Calculated properties

RPBE on r²SCAN geometries predicts that the point defect Ti(Ni) in Ni3Si (trinickel silicide) in Pm-3m (remark: not checked against measurements) has a solution energy of Ti relative to bulk Ti and bulk Ni of -0.12 eV. r²SCAN+rVV10 gives one HF molecule in normal-density SiO2 continuous random network generated by bond switching (most stable location in one simulation box, center-to-nearest-atom distance in undisturbed glass: 2.7 Å, shortest contact: H···O 1.76 Å) (remark: not checked against measurements; the glass is a bond-switching model) an E_sol (vs. free gas, < 0 if bound) of -0.55 eV and a change in zero-point energy on dissolution of 0.07 eV. PBEsol on r²SCAN geometries gives Pd on Ta's site in Ta2C in P-3m1 (rich limits set by the pure elements or spontaneous vacancies, ignoring other compounds) (remark: not checked against measurements) a heat of solution of bulk palladium at the Ta-rich limit of 2.50 eV and a heat of solution of bulk palladium at the C-rich limit of 1.50 eV. r²SCAN gives an additional iridium atom in the amorphous Zn2SiO4 matrix (charge state +3, EF at midgap, averaged over the lowest-energy site of each cell) (remark: not checked against measurements; a learned potential made the glass) a solution energy relative to bulk Ir of 2.83 eV and an incorporation energy relative to an isolated Ir atom of -4.27 eV.